DFT results

We ran DFT (r2SCAN) on an ordered alloy with Ga on 1 of 6 Al sites in AlN (P63mc) (wurtzite structure, neutral Al5GaN6 cell of symmetry P31m, in tension along [0001], other stresses relaxed) and found that its true tensile stress (at 15% tensile strain) is 41.0 GPa, its true tensile stress (at 16.2% tensile strain) is 40.8 GPa and its true tensile stress (at 17.5% tensile strain) is 29.7 GPa. When NiSi (Pnma) (MnP-type structure, axes b < a < c, in tension along [011], other stresses relaxed) is calculated with RPBE (remark: not well converged with the k-mesh, so an early peak may not be real), the true tensile stress (at 1% tensile strain) is 2.01 GPa, the true tensile stress (at 2.5% tensile strain) is 4.73 GPa, the true tensile stress (at 5% tensile strain) is 7.78 GPa, the true tensile stress (at 6.2% tensile strain) is 8.39 GPa, the true tensile stress (at 7.5% tensile strain) is 8.55 GPa and the true tensile stress (at 10% tensile strain) is 8.33 GPa. We ran DFT (PBEsol) on HfO2 (P21/c) (baddeleyite structure, axes a < b < c, β = 100°, in uniaxial strain normal to (001), lateral lattice held) and found that its true tensile stress (at 1.2% tensile strain) is 3.42 GPa, its true tensile stress (at 3% tensile strain) is 8.87 GPa, its true tensile stress (at 4.5% tensile strain) is 13.0 GPa, its true tensile stress (at 6% tensile strain) is 16.7 GPa, its true tensile stress (at 7.5% tensile strain) is 19.1 GPa and its true tensile stress (at 8.2% tensile strain) is 19.3 GPa. When an ordered alloy with O on 1 of 16 Si sites in Si (Fd-3m) (neutral Si15O cell of symmetry Imm2, in tension along [111], other stresses relaxed) is calculated with DFT (PBEsol) (remark: the cell distorts with no load, and only one orientation of that was followed), the true tensile stress (at 15% tensile strain) is 15.6 GPa, the true tensile stress (at 17.5% tensile strain) is 16.4 GPa, the true tensile stress (at 18.6% tensile strain) is 16.5 GPa, the true tensile stress (at 20% tensile strain) is 16.4 GPa and the true tensile stress (at 22.5% tensile strain) is 15.2 GPa. We ran DFT (r2SCAN) on MoSi₂ (I4/mmm) (C11b structure, uniaxial strain perpendicular to (001), in-plane lattice parameters fixed) (remark: past the first instability in r2SCAN) and found that its true tensile stress (at 12% tensile strain) is 35.6 GPa, its true tensile stress (at 15% tensile strain) is 37.6 GPa, its true tensile stress (at 18% tensile strain) is 37.9 GPa and its true tensile stress (at 21% tensile strain) is 36.4 GPa. We ran DFT (PBEsol) on an ordered alloy with Sc substituting for 1 of 8 Ga atoms in AsGa (F-43m) (neutral Ga₇ScAs₈ supercell, space group F-43m, uniaxial tension along [111], all other stress components relaxed) and found that its true tensile stress (at 1% tensile strain) is 0.96 GPa, its true tensile stress (at 2.5% tensile strain) is 2.39 GPa, its true tensile stress (at 5% tensile strain) is 4.71 GPa, its true tensile stress (at 7.5% tensile strain) is 6.81 GPa, its true tensile stress (at 10% tensile strain) is 8.63 GPa and its true tensile stress (at 12.5% tensile strain) is 9.96 GPa. We ran DFT (r2SCAN) on AlNi (Pm-3m) (under uniaxial strain perpendicular to (100), in-plane lattice parameters fixed) (remark: run without spin, though a magnetic state lies lower at the highest stress; past the first instability in r2SCAN) and found that its true tensile stress (at 57% tensile strain) is 35.5 GPa, its true tensile stress (at 60% tensile strain) is 35.5 GPa, its true tensile stress (at 63% tensile strain) is 35.3 GPa and its true tensile stress (at 66% tensile strain) is 34.7 GPa. When Ta (Im-3m) (under uniaxial strain perpendicular to (111), in-plane lattice parameters fixed) is calculated with DFT (r2SCAN), the true tensile stress (at 18% tensile strain) is 28.2 GPa, the true tensile stress (at 21% tensile strain) is 30.3 GPa and the true tensile stress (at 24% tensile strain) is 32.1 GPa. When Al (Fm-3m) (pulled along [111] under a steady isostatic pressure of 8 GPa, otherwise free to deform, stress and strain zeroed after pressurization) is calculated with DFT (PBEsol) (remark: past the first instability in r2SCAN), the true tensile stress (at 35% tensile strain) is 19.7 GPa, the true tensile stress (at 37.5% tensile strain) is 19.7 GPa, the true tensile stress (at 40% tensile strain) is 19.7 GPa, the true tensile stress (at 42.5% tensile strain) is 19.6 GPa, the true tensile stress (at 45% tensile strain) is 19.4 GPa and the true tensile stress (at 47.5% tensile strain) is 19.2 GPa. When Ag (Fm-3m) (tensile axis ∥ [110], all other σ_ij = 0) is calculated with RPBE, the true tensile stress (at 1% tensile strain) is 0.57 GPa, the true tensile stress (at 2.5% tensile strain) is 1.29 GPa, the true tensile stress (at 5% tensile strain) is 1.94 GPa, the true tensile stress (at 6.2% tensile strain) is 2.08 GPa, the true tensile stress (at 7.5% tensile strain) is 2.15 GPa and the true tensile stress (at 8.8% tensile strain) is 2.12 GPa. We ran DFT (r2SCAN) on Nb (Im-3m) (tensile axis ∥ [100], all other σ_ij = 0) (remark: past the first instability in r2SCAN) and found that its true tensile stress (at 20% tensile strain) is 16.9 GPa. We ran DFT (PBEsol) on Ir (Fm-3m) (under uniaxial strain perpendicular to (110), in-plane lattice parameters fixed) (remark: past the first instability in r2SCAN) and found that its true tensile stress (at 12% tensile strain) is 45.7 GPa, its true tensile stress (at 15% tensile strain) is 48.0 GPa, its true tensile stress (at 18% tensile strain) is 48.0 GPa and its true tensile stress (at 21% tensile strain) is 46.7 GPa.